Calculated properties

Task: estimate the LDA result for NaAlSSe (R3m, No. 160).
Answer: electron effective mass 0.37 m_0

Q: What does PET-OMat-S (machine-learned potential) give for FeCoPtNi9 (P3m1, No. 156)?
A: The E_f is -0.04 eV/atom.